Calculated properties

According to GGA-PBEsol, L10 AgAu in P4/mmm, no. 123 ((100) plane strained biaxially by -0.5%) has a near-Fermi-level density of states (DOS, window half-width ≈ 0.2 eV) of 0.238 states/eV per atom, an average vF of 11.57 10⁵ m/s, a strain energy Es of 0.644 meV atom⁻¹ and a mean biaxial stress (tension positive) of -1.174 GPa.

According to GGA-PBEsol, Al₂YLaO₆ in I4̄2m, no. 121 (12 GPa) has a relative volume change of -5.081 %.

According to GGA-PBE, BaPbSn2O6 in Pmm2 (at 8 GPa) has a longest Sn–neighbour distance in the first coordination sphere of 2.074 angstrom and a relative volume change of -5.445 %.

At the GGA-PBE level, PbMgS2 in R3m (on the lattice of PbCdS2) shows a nearest-neighbor distance averaged over all atoms of 2.648 angstrom and a Mg-site bond length averaged over the 4 nearest neighbours of 2.549 angstrom.

According to GGA-PBEsol, Zr₂PbBaO₆ in P4/mmm, no. 123 (5 GPa) has an a-axis lattice constant of 4.129 angstrom, a c-axis lattice parameter of 8.252 angstrom, a mass density of 7.353 g/cc, a nearest-neighbor distance averaged over all atoms of 2.230 angstrom and a Zr-site bond length averaged over the 6 nearest neighbours of 2.064 angstrom.

According to GGA-PBE, Sc2AlN3 in P-3m1 (+0.8% uniaxial strain along [0001]) has an average volume per atom of 11 Å³ per atom.

According to r²SCAN, Ga₄C in R3̄m, no. 166 ((0001) plane strained biaxially by -1%) has an a-axis lattice constant of 7.430 angstrom, a c-axis lattice parameter of 17.22 angstrom, a mass density of 5.280 g/cc, a nearest-neighbor distance averaged over all atoms of 2.042 angstrom, a d_min(Ga–first shell) of 2.088 angstrom and a longest Ga–neighbour distance in the first coordination sphere of 2.642 angstrom.

According to LDA, SiO2 in P1 (+2% biaxial strain in the (001) plane) (remark: doubtful) has a directionally averaged hole effective mass (harmonic mean) of 4.759 m_0.